MnPd6In (P4/mmm) by AM05 -> DOS within ~0.4 eV of EF 0.866 states/eV per atom, spin polarization around the Fermi energy 5.30 %, largest local magnetic moment (spin contribution) 3.777 μ_B
Cu3SbS4 (Pmn2_1), point defect Bi_S (site 3 of 3), 1 in 16 by DFT-r2SCAN -> ⟨dNN⟩ (dopant site, 4-fold coordination) 2.717 angstrom, ΔV_atom/V_atom 3.346 %
Sc4SnBiN2 (P-6m2) by PET-OMat-S (machine-learned potential) -> G_VRH 56.38 GPa, Young's modulus (Voigt–Reuss–Hill average) 142.7 GPa, elastic stiffness constant C11 195.2 GPa, elastic stiffness constant C12 73.26 GPa, elastic stiffness constant C13 54.26 GPa, elastic stiffness constant C33 165.1 GPa
YScGa, (100)-oriented film, about 8 Å thick (on the ordered crystal's own axes), with In for the outermost Ga by HSEsol -> calculated band gap 0.00 eV
AuCu2SiS4 (100) surface (I-42m), 10.7 Å film by DFT-HSE06 -> workfunction 6.55 eV
Mn3Co (110) surface (P4/mmm), 3.9 Å film by SevenNet-l3i5 (machine-learned potential) -> surface energy γ 1.82 J/m2
Cu4MnHgGe2Te8 (Amm2) by DFT-r2SCAN -> volume per atom 28.3 Å³/atom
HfZr2MoC4 (11-20) surface (R3m), 8.1 Å film by DFT-r2SCAN -> workfunction 3.43 eV
In3AlAs4 (P3m1), (11-20) surface, 8.4 Å film by r2SCAN+rVV10 -> ionization potential (IP) 5.45 eV
Tl2ZrS3 (P21/m), neutral Zr vacancy, 24-atom cell, from the pure elements by r2SCAN+rVV10 -> E_f 8.12 eV
Ca2Ir3ZnGa4 (P-4m2), point defect Cd_Ga (site 2 of 3), 1 in 16 by r2SCAN+SOC -> energy of substitution 1.43 eV
Al3PAs2 (Cmc2_1) by DFT-r2SCAN -> ΔEf -0.66 eV per atom
CsSnSb (C2/m), point defect V_Sn^0, 36-atom cell by r2SCAN+SOC -> DOS within ~0.4 eV of EF 0.264 states/eV per atom
Ti4AlGeN2 (11-20) surface (P-6m2), 4.5 Å film by PET-OMat-S (machine-learned potential) -> surface energy γ 1.99 J/m2
Tl5BiTe4 (110) surface (C2/m), 8.8 Å film by HISS -> calculated Eg^dir 1.584 eV
Cs2Se (cesium selenide) (Fdd2), (010) surface plane, 4.8 Å film by DFT-PBEsol -> ionization potential (IP) 2.70 eV